1. low quartz (SiO$_2$), F–As complex (F$_\text{i}$–As$_\text{Si}$), charge -1, spin 1/2, about C1 symmetry, nucleus: F with 1 As at 1.84 Å, part of the defect, 1.84 Å from the atom with the most spin: HSE06 (remark: this charge is never the stable one; in a test radical the isotropic part was over 25% off the all-electron value) smallest-magnitude principal value of the ¹⁹F hyperfine tensor 129 MHz, principal value of A(¹⁹F) with the second-largest magnitude 132 MHz, ¹⁹F principal hyperfine coupling constant (largest in magnitude) 620 MHz, core-electron contribution A$_{1c}$ to the ¹⁹F Fermi contact term -107 MHz
2. bixbyite In$_2$O$_3$, F–F complex (F$_\text{i}$–F$_\text{i}$), charge -1, spin 1/2, about C1 symmetry, nucleus: F with 3 In at 2.19 to 2.26 Å and 3 O at 2.45 to 2.48 Å, part of the defect, 5.3 Å from the atom with the most spin: HSE06 (remark: in a test radical the isotropic part was over 25% off the all-electron value) smallest-magnitude principal value of the ¹⁹F hyperfine tensor -1.38 MHz, principal value of A(¹⁹F) with the second-largest magnitude -1.48 MHz, ¹⁹F principal hyperfine coupling constant (largest in magnitude) 2.99 MHz, core-electron contribution A$_{1c}$ to the ¹⁹F Fermi contact term -0.76 MHz
3. cubic diamond (C), substitutional F dopant (F$_\text{C}$), charge 0, spin 3/2, about C3v symmetry, nucleus: F with 1 C at 1.35 Å, part of the defect, 2.02 Å from the atom with the most spin: HSE06 (remark: a state with opposed spins is lower; not HSE06's ground state; in a test radical the isotropic part was over 25% off the all-electron value) smallest-magnitude principal value of the ¹⁹F hyperfine tensor 909 MHz, principal value of A(¹⁹F) with the second-largest magnitude 999 MHz, ¹⁹F principal hyperfine coupling constant (largest in magnitude) 999 MHz, core-electron contribution A$_{1c}$ to the ¹⁹F Fermi contact term -44.8 MHz